Simulation summary

compound  symmetry  system  functional  remark  result
MnSnSb2O8  Cmmm  (010) surface, 6.8 Å film  HSE06  not the ground state; doubtful  CBM depth below vacuum 5.8 eV
ordered GaP<sub>0.625</sub>Sb<sub>0.375</sub>  R3  P<sub>Sb</sub>[0], periodic cell with 32 atoms  HSE06  -  calculated widest DOS gap near the Fermi level E<sub>F</sub> 0.235 eV; calculated highest occupied to lowest unoccupied eigenvalue gap 0.235 eV
V11Cr  Cmmm  (010) surface, 18.8 Å film  r²SCAN  -  specific surface energy 2.7 J/m²
ordered W<sub>0.5</sub>Mo<sub>0.5</sub>  Fd-3m  (111) slab, slab thickness = 7.3 Å  r2SCAN+SOC  -  specific surface energy 3.8 J/m²
Cu<sub>4</sub>Ag<sub>3</sub>  I4mm  -  r²SCAN  -  formation energy from the elements 0.1 eV atom⁻¹
CoHfSi  Pnma  Bi<sub>Co</sub>, 1-in-8 replacement  PBEsol  -  energy of substitution 4.2 eV
Sc<sub>3</sub>YMg<sub>3</sub>  P6<sub>3</sub>/m  (0001) slab, slab thickness = 7.8 Å  HSE06  doubtful: it includes the strain energy of another functional's geometry  specific surface energy 1.1 J/m²
Y<sub>3</sub>PTe<sub>2</sub>  P-3m1  -  PBEsol  -  elastic stiffness constant C<sub>33</sub> 103.0 GPa; elastic stiffness constant C<sub>44</sub> 60.51 GPa; Poisson's ratio (Voigt–Reuss–Hill average) 0.268; polycrystalline P-wave velocity 4.662 km/s; polycrystalline shear wave velocity 2.626 km/s; Debye temperature derived from elastic moduli 293.7 K